Computed values

When Li3BiO(OH)4·2H2O (space group P-1) is calculated with r2SCAN+rVV10 shifted to the HSE06 gap, the n(589 nm) at 21° from c is 1.75, the n (λ = 589 nm, E at 18° to a) is 1.77 and the principal refractive index at 589 nm (21° from b) is 1.80. When C7H7NO4 (space group Pna21) is calculated with r2SCAN+rVV10, the effective mass of electrons along the crystallographic a axis is 1.9 m_0, the electron mass parallel to the b-axis is 8.6 m_0 and the electron m* (∥ c) is 18 m_0. When C10H5Cl2NO2 (space group P-1) is calculated with r2SCAN+rVV10, the average Bader charge of C is 0.31 e, the average Bader charge of H is 0.21 e, the average Bader charge of O is -1.22 e, the average Bader charge of N is -1.32 e and the average Bader charge of Cl is -0.21 e. We ran r²SCAN on BaCu2Se3 (space group P21/m) and found that its Ba-5d N(E_F) per eV per Ba atom is 0.039, its Cu-3d N(E_F) per eV per Cu atom is 0.20 and its Se-4p N(E_F) per eV per Se atom is 0.32. When KCuTiSe3 (space group P21/m) is calculated with r²SCAN, the calculated band gap is 0.19 eV. When BaBi5 (space group Immm) is calculated with r2SCAN+rVV10, the ω_p is 5.34 eV, the root-mean-square Fermi velocity is 8.25 ×10⁵ m/s, the product of electrical resistivity ρ and carrier mean free path λ is 15.6 ×10⁻¹⁶ Ω m², the ħω_p,min is 4.31 eV, the Drude plasma energy (maximum over directions) is 6.53 eV and the ρ_0λ along the best axis is 11.3 ×10⁻¹⁶ Ω m². We ran r²SCAN on ordered Hf0.5Ti1.5N (space group Amm2) and found that its imaginary part of the dielectric constant due to interband transitions at 3 eV is 13 and its imaginary part of the dielectric constant due to interband transitions at 5 eV is 9.1. When Ni2Mn3O8 (space group C2/m) is calculated with r2SCAN+U, the C46 is 3.0 GPa. We ran r²SCAN on TiV2Ga2 (space group P4/mbm) and found that its mean combined spin moment of each V atom and the polarization it induces is 1.06 μ_B. When V5Cr6Mn (space group Cmmm) is calculated with r²SCAN, the first-neighbor distance r(V–Cr) is 2.55 angstrom and the first-neighbor distance r(Cr–Mn) is 2.56 angstrom. When Cs2VO4H (space group Cmc21) is calculated with r²SCAN, the average electron effective mass is 3.60 m_0. When Ta3Nb4W4 (space group C2/m) is calculated with r²SCAN, the imaginary part of the dielectric constant due to interband transitions at 0.5 eV is 82, the imaginary part of the dielectric constant due to interband transitions at 0.75 eV is 33, the imaginary part of the dielectric constant due to interband transitions at 1 eV is 21, the imaginary part of the dielectric constant due to interband transitions at 1.25 eV is 18, the imaginary part of the dielectric constant due to interband transitions at 1.5 eV is 19 and the imaginary part of the dielectric constant due to interband transitions at 2 eV is 21. We ran r²SCAN on TaSi2 (space group I4/mmm) and found that its optical dielectric constant (real part, 633 nm) is 9.8 and its ε″(633 nm) is 20. We ran r²SCAN on Na2CuAsS4 (space group I-4) and found that its calculated direct gap E_g^dir is 1.57 eV. We ran r²SCAN on LaNi2Sn2 (space group P4/nmm) and found that its spectral extent of optical hyperbolicity is 0.00 eV and its mean ε2 over 800–2500 nm (interband only, no Drude term) is 25. When Rb2Pa2PuTe6 (space group C2/m) is calculated with r2SCAN+rVV10, the N(E_F) including spin-orbit coupling is 0.98 per eV per atom.